Calculated properties

Formula  Space group  Theory  Result
orthorhombic PtTlNaO$_{4}$  Imma  r2SCAN  mean Bader charge (Na) 0.89 e; mean Bader charge (Tl) 1.50 e; mean Bader charge (Pt) 1.62 e; mean Bader charge (O) -1.00 e
Y4Ti3SnO14  R-3m  r2SCAN  electrons per atom (filled shells, Y 4d) 1.1; band centre from the valence band top (filled shells, Y 4d) -2.78 eV; electrons per atom (filled shells, Ti 3d) 1.9; band centre from the valence band top (filled shells, Ti 3d) -3.04 eV; electrons per atom (filled shells, Sn 5s) 0.6; band centre from the valence band top (filled shells, Sn 5s) -6.14 eV
tetragonal CuZrSi  I4/mmm  r2SCAN  shear modulus 98.8 GPa; Young's modulus 243 GPa; Poisson ratio 0.23; density 6.49 g/cm³; hydrostatic bulk modulus 151 GPa; universal anisotropy index 0.23
monoclinic KNpO$_{11}$N$_{3}$  C2/c  r2SCAN  shear modulus 4.6 GPa; Young's modulus 12.6 GPa; Poisson ratio 0.36; density 3.59 g/cm³; hydrostatic bulk modulus 13.7 GPa; universal anisotropy index 2.4
orthorhombic terbium chromite  Pnma  r2SCAN  mean spins with what they induce (Cr) 2.93 μB
hexagonal iron(III) iodate  P6$_{3}$  r2SCAN  electron effective mass 18.00 electron masses
SmCrS3  Pnma  r2SCAN  bulk over shear modulus 1.71; longitudinal sound speed 5.67 km/s; transverse sound speed 3.25 km/s; mean sound speed 3.61 km/s; Debye temperature 405 K; minimum lattice thermal conductivity 0.96 W/(m K)
trigonal AgNiAs$_{2}$  P$\bar{3}$m1  r2SCAN  plasma frequency 5.40 eV; rms Fermi velocity 7.69 ×10⁵ m/s; resistivity times mean free path 13.5 ×10⁻¹⁶ Ω m²; lowest plasma frequency 4.08 eV; highest plasma frequency 5.94 eV; resistivity times mean free path along best axis 11.3 ×10⁻¹⁶ Ω m²
rhombohedral Mg$_{9}$Ge$_{5}$  R$\bar{3}$  r2SCAN  hole mass (in the ab plane) 1.0 m_e; hole mass (along c) 0.092 m_e
cubic AlPdSi  F$\bar{4}$3m  r2SCAN  formation energy -0.50 eV per atom
tetragonal Pb$_{2}$BaIF$_{5}$  P4/nmm  r2SCAN  electron effective mass 0.46 electron masses
orthorhombic neptunium diantimonide  Cmce  r2SCAN+rVV10  formation energy -0.69 eV per atom